First-principles data

heavily Mo-doped α-Ga₂O₃ (R-3c), [Mo] = 6.5×10²⁰ cm⁻³ (1.56% of Ga sites), periodic dopants in charge state q = 0, undoped lattice parameters from r2SCAN, w/o SOC by TASK on r2SCAN geometries (remark: not checked against measurements) => cell volume times rms matrix element of the dopant potential between conduction states separated by 0.59 Å⁻¹ and lying 1.04 eV from the band edge 37 eV Å³
Mg on Ga's site with added H near the interface of amorphous SiO2 on amorphous InGaZnO4, 2.7 Å into the amorphous InGaZnO4 from interface 1 by HSE06 hybrid DFT (remark: one site in one model) => integrated spin density in charge state +1 1 Bohr magnetons, highest Hirshfeld atomic spin density, on O, q = +1 0.59 Bohr magnetons
ClF3 adsorbed on bare hexagonal La2O3(0001), coverage 0.83 per nm², intact by r2SCAN+rVV10 (remark: at best metastable, as a reacted form is lower in r2SCAN+rVV10) => shortest F_ads–La_surf bond distance 2.52 angstrom, shortest Cl_ads–O_surf bond distance 1.86 angstrom, maximum change in Cl–F bond length upon adsorption 0.172 angstrom
wurtzite gallium nitride (P6₃mc, hexagonal), H at an interstitial site complexed with a P-on-N substitution (Hᵢ–P_N), total spin moment of 1 μB in the 0 charge state and 0 μB in the -1 charge state, with a metastable structure in the -1 charge state by HISS (remark: one charge is never the lowest (negative U); this method missed its lab check) => acceptor ionization energy (0/-1) 2.75 eV, (0/-1) defect level below the bottom of the conduction band 1.31 eV
HfSiO₄ glass, reaction Si-O + HCl → Si-Cl + H-O of one molecule with one Si-O bond, average of 3 typical bonds by r2SCAN+rVV10 (remark: this method missed its lab check on reaction energies; a learned potential made the glass; the search is unsure in glasses with a metal; many such bonds gave no path; at some sites the attacked bond doesn't fully break) => reaction energy relative to the gas-phase molecule and the pristine glass (negative = exothermic) 1.12 eV
reaction TaCp(CO)3* → TaCp(CO)2* + CO* on N-terminated ε-TaN(10-11) by harmonic transition-state theory on optB88-vdW//rev-vdW-DF2 (remark: the same calculation in rev-vdW-DF2 missed its lab check on barriers; the saddle has no imaginary mode on a rigid slab; an earlier saddle may be higher) => log10 k_fwd (s⁻¹) at 200 °C 10.3, log10 k_fwd (s⁻¹) at 300 °C 10.9, log10 k_fwd (s⁻¹) at 400 °C 11.2
SiMe4 adsorbed on Ge(100)-(2×1), with one OH and one H on each dimer, and every OH on the same side of the row, intact molecule, surface coverage 0.78 nm^-2 by ωB97M-V//r2SCAN+rVV10 (remark: not checked against measurements) => adsorbate binding energy E_b (more negative = stronger binding) -0.41 eV
amorphous SiO₂ with 4.1 OH/nm², band of the Si-O stretch of OH bonded to Si (mixed with the antisymmetric Si-O stretch of OH bonded to Si; bend of OH bonded to Si; the higher in wavenumber of 2 such; one mode per cell), lateral cell size 1.5 nm² by HSE06-D3(BJ) (remark: not checked against measurements; one small patch, and a learned potential made the glass) => I_IR per cell (E ⊥ surface) 5.2 km/mol
Pbcn ZrO₂ (010) slab in vacuum (6 cation layers), pristine surface, indexed using lattice parameters 5.0, 5.6 and 5.2 Å by HSE06 on r2SCAN+rVV10 geometries (remark: not checked against measurements; the Pbcn crystal isn't quite a minimum; it may have no barrier to the lower form; only metastable; the k-mesh can miss a band edge) => mean electron affinity χ of the two faces, referenced to the bulk conduction band minimum -0.43 eV
bare Co(0001) surface, band of the bend of CH bonded to two C (mixed with the bend of CH bonded to two C and two Co; the highest in wavenumber of 3 such; one mode per cell) at the reacting site after the step aniline → NHPh* + H* (aniline dissociates at a bond to H), lateral cell size 0.8 nm² by r2SCAN+rVV10 (remark: such values missed their lab check in r2SCAN+rVV10; the product may have lower forms) => vibrational frequency in the harmonic approximation 988 cm^-1
gallium antimonide-I, Li-on-Ga substitution (LiGa) by HSE06 hybrid DFT => distance between Li and its nearest neighbor Sb in the -1 charge state 2.56 angstrom, magnitude of the Li displacement from its lattice site for defect charge -1 0.20 angstrom, distance between Li and its nearest neighbor Sb in the -2 charge state 2.53 angstrom, magnitude of the Li displacement from its lattice site for defect charge -2 0.19 angstrom
rutile tin dioxide, Nb-on-Sn substitution complexed with an Al-on-Sn substitution (NbSn–AlSn), lowest-energy structure taken separately for each charge by HSE06 hybrid DFT (remark: not checked against measurements) => V_rel (q = 0) -10.0 Å³, slope of the defect formation energy versus biaxial strain in the (001) plane (tensile positive) for charge state 0 105 meV/%, ∂E_form/∂ε for [100] uniaxial loading with free lateral relaxation, tensile strain positive, charge 0 22 meV/%
clean Cu₂O(111), surface Cu atom (bonded to O, and to Br of the adsorbate; 0.6 Å below the adsorbate-free surface's top heavy atom) beside reacted HBr (split into Br (on Cu) and H (on O)), θ = 0.81 nm⁻² by HSE06 ΔSCF on r2SCAN+rVV10 geometries (remark: its lab check passed, but had no case like this; another termination may be more stable; the surface is metastable, as it has a lower form; includes a rearrangement of the slab; its calibration, in a metal, may not carry over; other products may be lower; less sure for a transition metal in a compound) => Cu 2p3/2 BE (vs. E_vac of the adsorbate-free surface, one-point calibration to experiment) 937.66 eV
Si vacancy with added H near the interface of SiO2 on Si0.75Ge0.25(001) strained to Si, d_int = 0.9 Å (in Si₀.₇₅Ge₀.₂₅, from interface #1) by HSE06 hybrid DFT (remark: one site in one model; one charge is only metastable; the passivant doesn't stay bonded at the defect; the defect moves or rebonds away from this site; includes a wider rearrangement of the stack; this method missed its lab check) => Fermi level position above the Si₀.₇₅Ge₀.₂₅ VBM where the stable charge state changes between +1 and 0 -0.02 eV
substitutional Ru on the Al sublattice at the Σ9 (221)/[11̄0] STGB in CsCl-type NiAl, one solute per 0.74 nm² of boundary area by RPBE (remark: not checked against measurements; the cut leaves faces that lie above the crystal's plain ones) => effect of solute on work of separation, per solute atom, Rice-Wang (positive = cohesion-enhancing, negative = embrittling), ground-state solute site on either fracture surface 0.21 eV
isolated slab with 6 metal-atom layers built from bulk P21/c HfO₂ in the (111) orientation, no surface passivation, La incorporated on Hf sites of the uppermost cation layer, 2 per 49 Å² cell along with 1 oxygen vacancy by r2SCAN on r2SCAN+rVV10 geometries (remark: not checked against measurements) => E_sol (from h-La₂O₃, releasing m-HfO₂) -0.791 eV per La, E_vac offset change vs. undoped film (dopant-side face − far face) -0.63 eV
Mo(110)/wz-Al₀.₆₇Sc₀.₃₃N(0001)/Mo(110) heterostructure under short-circuit conditions, 8 cation planes thick, ordered alloy with zigzag chains of the rarer cation, bcc Mo strained to fit the film, single domain, with Ti in place of the metal of the electrode's first plane at its top interface, polarized toward the top interface by r2SCAN+rVV10 (remark: not checked against measurements; an interface reacted) => P_⊥ (E = 0, mid-film structure, vs. layered hexagonal) 106.2 μC/cm2, mid-film electric displacement 105.6 μC/cm2, out-of-plane strain ε_33 at the film's midplane (reference: bulk at the same in-plane lattice) 0.0 %
amorphous mixed oxide of indium, gallium and zinc in the atomic proportions 1:4:1, O atom (bonded to 3 Ga at 1.83 to 1.90 Å), defect-free quenched configuration #4 by r2SCAN with semicore states (remark: such values missed their lab check; a learned potential made the glass) => ¹⁷O QCC (C_Q) 5.84 MHz
zircon-type ZrSiO₄, N-on-O substitution (NO), charge +2, spin 1/2, about C1 symmetry, nucleus: Si with 3 O at 1.59 to 1.60 Å and 1 N at 1.83 Å, 1.83 Å from the atom with the most spin by r2SCAN on HSE06 geometries (remark: a lower, rearranged state exists; the isotropic part lacks core polarization) => isotropic hyperfine constant a(²⁹Si) 23.7 MHz, b(²⁹Si) (A∥ = a + 2b) 0.26 MHz
amorphous mixed oxide of indium, gallium and zinc in the atomic proportions 2:3:1, In atom (bonded to 6 O; 3.89 Å from the defect) at an O vacancy with one H 2.9 Å away (charge -1; as H on metal; the missing O was bonded to 1 In and 2 Ga; the metals nearest to the vacant site are Ga at 1.4 Å, Ga at 1.6 Å, In at 2.2 Å, Ga at 2.8 Å and Ga at 3.5 Å) by r2SCAN meta-GGA (remark: such values missed their lab check, which had only other elements; a learned potential made the glass; metals trap two of the electrons, and in HSE06 such forms are almost never as stable as charge +1; the sign means little, as η is near 1) => ¹¹⁵In quadrupolar coupling constant C_Q 171 MHz, EFG asymmetry parameter η 0.94
bare Rh(111), ordered monolayer of the phosphonic acid C12H24F3O3P (R-PO(OH)2 → RPO3H* + ½ H2, R = 12,12,12-trifluorododecyl), 3.22 molecules per nm², 1 per cell by r2SCAN+rVV10 on rev-vdW-DF2 geometries (remark: not checked against measurements) => reaction energy per molecule relative to the uncoated surface and gas-phase molecules (negative = favorable) -2.72 eV, work function of the surface without the monolayer 5.26 eV
H/4H-SiC(0001̄) at a coverage of one H on every surface C site, etch step H2O2(g) → H2O (near the surface, with no covalent bond to it) + O (on the site's neighbour Si and a further C), with the surface's Si-C parted (the first reaction of H2O2 near the C-Si back bond of (*Si)3CH), periodic slab with a lateral area of 0.98 nm² by r2SCAN+rVV10 (remark: this method missed its lab check on barriers; a structure isn't fully relaxed; another bond may react more easily; on the hexagonally stacked one of this polytype's two terraces) => activation energy from the adsorbed state 1.73 eV, ΔE‡ measured from the separated reactants 1.48 eV, activation energy of the reverse reaction 3.70 eV, overall E_a (max. rise from any state to a later state) 1.73 eV
the reaction Ti(N(CH3)2)3(Cp)* → Ti(N(CH3)2)2(Cp)* + N(CH3)2* on Si/Ti-terminated C54-TiSi2(131) (axes a < b < c) by harmonic transition-state theory on rev-vdW-DF2 (remark: this method missed its lab check on barriers; an adsorbate's ring lies on the surface, and has nearly left its metal) => log10 k_fwd (s⁻¹) at 200 °C 3.8, log10 k_fwd (s⁻¹) at 300 °C 5.4, log10 k_fwd (s⁻¹) at 400 °C 6.6
gaseous InH2F, name: fluorodihydridoindium by binary-encounter-Bethe (BEB) theory on G0W0 levels//ωB97X-D3(BJ) (remark: not checked against measurements) => total EI cross section (12 eV) 0.0428 Å², total EI cross section (15 eV) 0.570 Å², total EI cross section (20 eV) 1.76 Å², total EI cross section (30 eV) 3.50 Å², total EI cross section (50 eV) 5.34 Å², total EI cross section (70 eV) 5.97 Å²
monoclinic hafnium oxide (P2₁/c, monoclinic), Ti-on-Hf substitution complexed with a Sc-on-Hf substitution (TiHf–ScHf), charge 0, spin 1/2, about C1 symmetry, nucleus: O with 2 Hf at 2.04 to 2.05 Å and 1 Sc at 2.12 Å, 2.7 Å from the atom with the most spin by PBEsol on HSE06 geometries (remark: a lower, rearranged state exists) => isotropic hyperfine parameter a for ¹⁷O -5.66 MHz, anisotropic ¹⁷O hyperfine coupling constant b (A∥ = a + 2b) -14.1 MHz, ¹⁷O NQCC 1.31 MHz, local spin population from Voronoi analysis 0.091 electrons
aqueous Si(OH)₃-OSi(OH)₃ + HF reaction (Si–O cleavage, SiO₂ cluster model), extra explicit waters: 2, etchant: 1 M, mechanism: associative by LC-ωPBE-D3(BJ)/SMD//B3LYP-D4 (remark: this method missed its lab check) => ΔG(separated reactants → reactant complex) at 25 °C 14.3 kJ mol⁻¹, first transition-state free energy with respect to infinitely separated reactants (silicon–fluorine bond formation and hydrogen transfer, 25 °C) 60.8 kJ mol⁻¹, Gibbs energy change from the separated reactants to the first intermediate (adduct) at 25 °C 43.8 kJ mol⁻¹, Gibbs energy ΔG of the 2nd intermediate (addition complex) relative to the infinitely separated reactants at 25 °C 40.8 kJ mol⁻¹, free energy of the third transition state (Si-O bond breaking) with respect to the isolated reactants at 25 °C 44.2 kJ mol⁻¹, ΔG(separated reactants → product complex) at 25 °C 16.3 kJ mol⁻¹
amorphous Ga-Zn oxide (Ga:Zn = 1:5), Zn atom (bonded to 5 O at 1.91 to 2.48 Å), defect-free, quenched sample 3 by r2SCAN with semicore states (remark: such values missed their lab check; a learned potential made the glass; the sign means little, as η is near 1) => nuclear quadrupole coupling constant C_Q of ⁶⁷Zn 24.3 MHz
gas-phase reaction Al(CH₃)₂Cl + HBr → Al(CH₃)₂Br + HCl by transition-state theory with Eckart tunneling on ωB97M-V//ωB97X-D3(BJ) (remark: this method missed its lab check on rates; overstated, as the saddle lies below the reactants) => log10 of the per-collision reaction probability at 100 °C in the high-pressure limit -3.3, log10 of the per-collision reaction probability at 200 °C in the high-pressure limit -3.5, log10 of the per-collision reaction probability at 300 °C in the high-pressure limit -3.6, log10 of the per-collision reaction probability at 400 °C in the high-pressure limit -3.6
ordered In₀.₂₅Al₀.₇₅P (P4̄3m, cubic), Pt-on-In substitution (PtIn), alloy with an ordered atomic arrangement by DD-RSH-CAM (remark: spin-orbit coupling matters here, and is left out; less sure for a partly filled d or f shell) => (+1/0) defect level above the top of the valence band 0.65 eV, donor ionization energy (+1/0) 1.90 eV, acceptor ionization energy (0/-1) 1.40 eV, (0/-1) defect level below the bottom of the conduction band 1.15 eV, (-1/-2) defect level above the top of the valence band 1.97 eV, (-1/-2) defect level below the bottom of the conduction band 0.58 eV
amorphous Ga-Zn oxide (Ga:Zn = 5:1), Ga atom (neighbours O at 1.86, 1.93 and 1.99 Å; nearest metal Ga at 2.94 Å; 3.07 Å from the defect) with the most spin in its sphere at an O vacancy holding one H (charge 0; as H on metal; the missing O was bonded to 2 Ga and 1 Zn; nearest metals Ga at 1.6 Å, Zn at 2.1 Å, Ga at 2.8 Å, Ga at 3.1 Å and Ga at 3.2 Å) by HSE06 on r2SCAN geometries (remark: a learned potential made the glass; this form is never the stable one in HSE06) => s-projected atomic spin population (PAW sphere) 0.205 electrons, α minus β p-electron population in the atom's PAW sphere 0.096 electrons, d-orbital spin population in the atom's PAW sphere 0.009 electrons
HfS₂ (P-3m1) with 1.04% of the S sites occupied by N (3.1×10²⁰ cm⁻³), layered bulk, neutral dopants in a periodic supercell, undoped r2SCAN+rVV10 lattice parameters, without SOC by r2SCAN on r2SCAN+rVV10 geometries (remark: the same calculation in HSE06 missed its lab check) => m*_h,opt 0.836 m₀, unscreened Drude plasma energy 0.716 eV
isolated Ni(ads) at step B (triangular microfacet) of Pt(111) by transition-state theory on PBEsol (remark: the same calculation in r2SCAN+rVV10 missed its lab check on barriers) => hopping rate per path for step descent at 25 °C 100 s⁻¹, hopping rate per path for step descent at 100 °C 13000 s⁻¹, hopping rate per path for step descent at 250 °C 3.2e+06 s⁻¹, hopping rate per path for step descent at 400 °C 7e+07 s⁻¹